DFT results

Q: What does HISS give for Al2Ga2P2BiSb (space group Pmm2)?
A: The computed energy gap is 0.91 eV.

Q: What does PBEsol give for AlGaO2 (space group Imm2)?
A: The highest zone-center phonon frequency of the computed cell is 719.3 cm⁻¹.

Task: estimate the MACE-MPA-0 (machine-learned potential) result for Zr6Ga2FeN3 (space group C2/m).
Answer: ΔE_f -1.00 eV/atom

Q: What does SOGGA11 give for NbMoNiAl (space group F-43m)?
A: The ΔE_f is -0.17 eV/atom.

Task: estimate the r2SCAN result for Sr2Y (space group R-3m) (lattice fixed to that of Sr2Ca).
Answer: ρ_0λ within the basal plane 22.36 10⁻¹⁶ Ω m² and ρ_0λ along c 15.24 10⁻¹⁶ Ω m²

Task: estimate the HSE06+D3 result for ClF (space group P21/c) (at 4.5 GPa).
Answer: lowest q = 0 optical phonon frequency ν_opt (minus sign if imaginary) 77.86 cm⁻¹

Task: estimate the PBEsol result for ZnAlAsS (space group R3m) (under biaxial strain of -3.6% in the (0001) plane, other dimensions fixed).
Answer: computed energy gap 1.24 eV

Q: What does r2SCAN give for MgCd2ZnS4 (space group P3m1) (remark: without LO-TO splitting)?
A: The highest-frequency Γ mode without LO–TO splitting is 374 cm⁻¹.

Q: What does PBEsol+DMFT give for ScZrNi2 (space group Fm-3m)?
A: The largest lasting magnetic moment of any d shell in the paramagnetic regime is 0.072 Bohr magnetons, the maximum equal-time d-shell moment is 1.032 Bohr magnetons and the quasiparticle mass renormalisation is 1.152.

Q: What does PBEsol give for Mg2PtRhCu4 (space group I4/mmm)?
A: The polycrystalline P-wave velocity is 4.996 km s⁻¹, the v_t (polycrystal) is 2.646 km s⁻¹ and the Debye temperature Θ_D from the average sound velocity is 372.1 K.

Q: What does r2SCAN give for Pb4ZnSSe4 (space group R3m) (remark: without LO-TO splitting)?
A: The highest-frequency Γ mode without LO–TO splitting is 251 cm⁻¹.

Task: estimate the rSCAN result for Mg3BeSe2Te2 (space group R3m).
Answer: CBM effective mass 0.22 m_e